DFT results

CaIrSi3 [I4mm] | r2SCAN | Drude plasma frequency: 4.5 eV | Fermi velocity vF (rms): 0.60 ×10⁶ m/s | ω_log: 20 meV | coupling-weighted RMS phonon energy: 26 meV | λ⟨ω²⟩: 410 meV² | median phonon energy weighted by α²F(ω)/ω: 20 meV
GeO6Sr2Zr [Fm-3m, #225], holes | r2SCAN with spin–orbit coupling | absolute Seebeck coefficient S(T = 300 K) at doping level N = 1e+18 cm⁻³: 718 μV K⁻¹ | absolute Seebeck coefficient S(T = 300 K) at doping level N = 1e+19 cm⁻³: 520 μV K⁻¹ | absolute Seebeck coefficient S(T = 300 K) at doping level N = 1e+20 cm⁻³: 325 μV K⁻¹ | absolute Seebeck coefficient S(T = 300 K) at doping level N = 1e+21 cm⁻³: 148 μV K⁻¹
Pd(BF4)F [P4/n] | r2SCAN | phonon cutoff frequency: 1135 cm-1 | maximum longitudinal phonon frequency at the Gamma point: 1128 cm-1 | average phonon frequency: 392 cm-1 | ΘD from the first moment of the phonon DOS: 753 K | max. phononic bandgap width: 207 cm-1 | ZPE: 73.0 meV/atom
BaCaGa4O8 [Imm2, #44] | r2SCAN | highest LO frequency of the IR-active modes: 807 cm-1
BaNiRuO6 [C2] | r2SCAN+U (remark: has imaginary modes; without LO-TO splitting) | ω_max(Γ): 728 cm-1
AsILi6S5 [Cc, #9] | r2SCAN (remark: signs depend on the cell's orientation) | piezoelectric stress constant (e31): -0.17 C/m2 | piezoelectric stress constant (e32): -0.12 C/m2 | piezoelectric stress constant (e33): 0.25 C/m2 | piezoelectric stress constant (e35): -0.03 C/m2
O2Ta [I41/a, #88], at a temperature of 300 K | r2SCAN | 50% thermal conductivity accumulation frequency at 100 nm grain size: 87 cm-1 | 90% thermal conductivity accumulation frequency at 100 nm grain size: 258 cm-1
ClLuO4W [P-1, #2] | r2SCAN | average volume per atom: 17 A^3/atom
O4TaV [C2/m, #12] | r2SCAN+U | Ta root mean square displacement (1D RMSD) at 298 K: 0.056 Å | V root mean square displacement (1D RMSD) at 298 K: 0.062 Å | O root mean square displacement (1D RMSD) at 298 K: 0.081 Å
CoSn2 [I4/mcm] | r2SCAN | rms displacement of Co along c at 298 K: 0.078 Å | 298 K rms displacement ⟨u_⊥c²⟩^(1/2) of cobalt atoms: 0.090 Å | rms displacement of Sn along c at 298 K: 0.081 Å | 298 K rms displacement ⟨u_⊥c²⟩^(1/2) of tin atoms: 0.077 Å
La2MgMnO6 [R-3, #148] | r2SCAN+U | rms displacement of O along c at 298 K: 0.100 Å | 298 K rms displacement ⟨u_⊥c²⟩^(1/2) of oxygen atoms: 0.088 Å
O6Pb2TiZr [P4mm, #99] | r2SCAN | ΔEf: -2.6 eV/atom
Zr5Pb3Si [P63/mcm] | r2SCAN | percent expansion of the a axis for 1% volume expansion: 0.31 | relative change in cell parameter c (%) for a relative volume change of 1%: 0.37
MgNiO4Pd [Imma, #74], at a temperature of 600 K | r2SCAN+U | 50% thermal conductivity accumulation frequency at 100 nm grain size: 97 cm-1 | 90% thermal conductivity accumulation frequency at 100 nm grain size: 238 cm-1
AsP3Si2Zn2 [C2, #5], holes | r2SCAN with spin–orbit coupling | largest ratio of power factor to scattering time at 300 K with a thermopower of at least 100 μV/K in magnitude: 12 ×10¹⁰ W/(m K² s)
CaInNbO5 [C2/c, #15], holes | r2SCAN with spin–orbit coupling | absolute Seebeck coefficient S(T = 900 K) at doping level N = 1e+18 cm⁻³: 804 μV K⁻¹ | absolute Seebeck coefficient S(T = 900 K) at doping level N = 1e+19 cm⁻³: 605 μV K⁻¹ | absolute Seebeck coefficient S(T = 900 K) at doping level N = 1e+20 cm⁻³: 406 μV K⁻¹ | absolute Seebeck coefficient S(T = 900 K) at doping level N = 1e+21 cm⁻³: 206 μV K⁻¹